Simulation summary

Task: estimate the HSE result for the Zr-vacancy pair (ZrAl–VN) in AlN (charge +1, spin 1/2, about Cs symmetry, nucleus: Al with 4 N at 1.89 to 1.90 Å, 3.19 Å from the atom with the most spin) (remark: the isotropic part lacks core polarization).
Answer: smallest-magnitude principal value of the ²⁷Al hyperfine tensor 8.80 MHz, aluminum-27 A-tensor principal value ranked second by magnitude 9.66 MHz and largest-magnitude principal value of the ²⁷Al hyperfine tensor 11.9 MHz